compound & symmetry & functional & energy of formation [eV/atom] & measured \\
\hline
Sn2Sb2Te5 & P-3m1 & r2SCAN+rVV10 & -0.20 & - \\
normal spinel Al2MgO4 & - & r2SCAN0 & -3.32 & formation enthalpy = -2299.9 kJ/mol, or -3.4053 eV/atom (298 K) \\
hexagonal La4Pd3Te & No. 194 & r2SCAN+rVV10 & -0.99 & - \\
CuMg(SO4)2 & P21/c & r2SCAN+U & -1.79 & - \\
Sr2CuIn3 & Cm & r2SCAN & -0.45 & - \\
CaV4O6 & Cmcm & r2SCAN & -2.65 & - \\
orthorhombic BaCu3Ni2 & No. 63 & r2SCAN & 0.01 & - \\
trigonal Mg2P2Sr & No. 164 & r2SCAN & -1.16 & - \\
monoclinic PdS6Ta2 & No. 12 & vdW-DF3-opt2 & -0.93 & - \\
trigonal IKO6Ti & No. 149 & HSE06 & -1.53 & - \\
tetragonal AlAsGe2 & No. 122 & r2SCAN+rVV10 & -0.01 & - \\
STAS (Al3O14Si2Sr3Ta) & - & HSE06 & -3.17 & - \\
YZrNi2P2 & P-3m1 & r2SCAN & -1.29 & - \\
LaWN3 & R3m & r2SCAN+D4 & -1.27 & - \\
pyrochlore F6Hg2Ni2O & - & r2SCAN & -1.80 & - \\
cubic B6Sc & No. 221 & r2SCAN & -0.25 & - \\
tetragonal Sb2Zn & No. 98 & r2SCAN+rVV10 & 0.02 & - \\
monoclinic Li3O16ScTi5Zn3 & No. 4 & HSE06 & -2.77 & - \\
Ag2CdSiTeSe3 & Pc & HSE06 & -0.42 & - \\
hexagonal InN2Ti3 & No. 194 & r2SCAN & -1.45 & - \\
orthorhombic Ga2Mg5 & No. 72 & r2SCAN & -0.14 & formation enthalpy = -76.3 kJ/mol (referred to solid Mg and solid Ga) \\
orthorhombic Ag2CdGeSe4 & No. 33 & r2SCAN & -0.38 & - \\
tetragonal BeHg3Te4 & No. 121 & r2SCAN+rVV10 & -0.22 & - \\
hexagonal PrPtSn & No. 189 & r2SCAN & -1.12 & - \\